Calculated properties

AlCo2Ni in I-4m2, neutral Va_Ni, 32-atom simulation cell; HSE06; N(E) within ~0.4 eV of E_F 0.342 states/eV per atom; spin polarization near the Fermi level -22.08 %; M_tot per cell 29.69 μB; highest spin magnetic moment among all atomic sites 1.918 μB
Cu3Au-type Ir3V, Au_Ir, 1 of 24 replaced; PBEsol; N(E) within ~0.4 eV of E_F 0.745 states/eV per atom